Simulation summary

When Te substituting for P in Cu2HfP2 [P-3m1] (1 in 12) is calculated with PBEsol, the mean density of states in a window of roughly ±0.4 eV centred on E_F is 0.196 states/eV per atom.
We ran vdW-DF-cx on Li4Si2PN3 [Amm2] and found that its formation energy from the elements is -0.32 eV per atom.
We ran PET-MAD-S 1.6 (machine-learned potential) on ordered GaAs0.75P0.25 [P-43m] and found that its transverse sound velocity v_t of the polycrystalline aggregate is 2.911 km s⁻¹ and its Debye temperature from elastic constants is 341.9 K.
When a (001) slab of indium monoiodide (t ≈ 12 Å, outermost In atoms replaced with Tl) is calculated with HSEsol, the calculated smallest direct gap is 2.104 eV.
When ordered Sc0.6Al0.4N [Immm] is calculated with PBEsol, the mean atomic volume is 10.1 Å3/atom.
We ran WC on Na8TiSn3O12 [C2] (remark: doubtful) and found that its directional harmonic mean hole mass ⟨1/m_h*⟩⁻¹ is 5.138 m_0.
We ran PBEsol on a neutral O_i center in wurtzite aluminium arsenide (supercell size: 36 atoms, chemical potential limit: Al-rich) and found that its energy of formation is -1.70 eV.
When titanium monosulphide [P-6m2] is calculated with PBE, the calculated energy band gap is 0.00 eV.